Within LAK on r2SCAN geometries, an O atom (bonded to 1 In and 3 Zn; 3.54 Å from the defect) at interstitial H (charge +1; as a hydroxyl; nearest metals In at 2.6 Å, In at 2.7 Å, Zn at 2.8 Å, Zn at 3.0 Å and In at 3.1 Å) in a-InGaZnO4 at a low density of 5.53 g/cm³ (remark: such values missed their lab check; a learned potential made the glass) is found to have a ¹⁷O quadrupolar coupling constant C_Q of -1.55 MHz.